Simulation summary

Formula & Symmetry & Case & Method & Remark & Result \\
\hline
Hf$_2$TiV$_2$N$_5$ & R3m, #160 & carbon substituting for nitrogen (site 1 of 5), 1 in 20 & r2SCAN & - & density of states N(E) averaged over approximately E$_F$ ± 0.4 eV 0.496 states/eV per atom; spin polarization near E$_F$ 44.99 %; maximum site-projected spin moment 1.750 Bohr magnetons \\
YLuInSc$_3$Pd$_6$ & Imm2, #44 & - & vdW-DF-cx & doubtful: it includes the strain energy of another functional's geometry & formation enthalpy -0.84 eV atom⁻¹ \\
L21 Co$_2$MnGa & - & silicon substituting for manganese, 1 in 8 & r2SCAN & - & substitution energy -0.54 eV \\
Ca$_2$Rh$_4$AlSi$_3$ & C222, #21 & antimony substituting for silicon (4-fold site), 1 in 9 & PBEsol & doubtful: it relaxed to a cell whose proportions differ from the given one's by over 8% & substitution energy 0.53 eV \\
ordered HgSe$_{0.2}$Te$_{0.8}$ & Cm, #8 & (0 1 0) surface, 9.1 Å film & PBEsol & doubtful: the cells may differ in a second way, such as a distortion that only some of them made, so their differences needn't come from the stated change & specific surface energy 0.15 J/m2 \\
Ba$_2$Bi$_2$O$_5$ & Pnma, #62 & - & r2SCAN & - & density 6.634 g/cm³; average nearest-neighbor distance 2.205 Å; unit-cell edge length a 14.76 Å; cell length b 6.476 Å; c 8.095 Å; mean nearest-neighbour (NN) distance of barium for a coordination number of 6 2.723 Å \\
Sc$_5$ZrAu$_4$ & P4/mmm, #123 & (1 0 1) surface, 9.8 Å film & r2SCAN+D3(BJ) & - & specific surface energy 1.86 J/m2 \\
magnesium metavanadate & C2/c, #15 & (0 0 1) surface, 8.1 Å film & HSE06 & - & specific surface energy 0.77 J/m2 \\
Sr$_6$TeS$_4$Se & C2/m, #12 & - & r2SCAN & - & mean atomic volume 29.8 Å3/atom \\
sodium thioarsenate & Pmn2$_1$, #31 & - & revTPSS & doubtful: it includes the strain energy of another functional's geometry & formation enthalpy -0.77 eV atom⁻¹ \\
Sr$_2$BiI & R$\bar{3}$m, #166 & (11$\bar{2}$0) surface, 9.7 Å film & vdW-DF3-opt1 & - & VBM depth below vacuum 3.85 eV \\
Hf$_4$AlGe$_7$ & C2, #5 & neutral vacant hafnium site (next to 2 Al and 8 Ge), 48-atom cell & HSE06 & - & density of states N(E) averaged over approximately E$_F$ ± 0.4 eV 0.224 states/eV per atom \\